Calculated properties

Within HSE06@PBE, the (110) facet of chalcopyrite LiInSe2 [I-42d] (6.3 Å film) is found to have an electron affinity (EA) of 3.63 eV.
The (11-20) surface of LiNbS3 [R-3] (9.2 Å film) was studied in HSE06@PBE, where its electron affinity (EA) equals 4.97 eV.
Within PBE0@PBE, the (11-20) facet of ordered Mg0.5Zn0.5O [R-3m] (4.6 Å film) is found to have an electron affinity (EA) of 3.55 eV.
A sheet of SnBiSbTe4 [R3m] (1 layer) was studied in LDA, where its electron affinity (EA) equals 4.47 eV.
The (0001) facet of alpha-quartz GeO2 (11.6 Å film) was studied in r2SCAN+rVV10, where its electron affinity (EA) equals 4.90 eV.
The (100) facet of Ruddlesden–Popper LiLaTiO4 (7.5 Å film) was studied in PBEsol+U, where its electron affinity (EA) equals 1.77 eV.
The (010) facet of Ga3AlN2P2 [Cm] (8.8 Å film) was studied in r2SCAN, where its electron affinity (EA) equals 3.83 eV.
Within PBE, the (110) surface of beta-Y2Si2O7 [C2/m] (10.8 Å film) is found to have an electron affinity (EA) of 2.06 eV.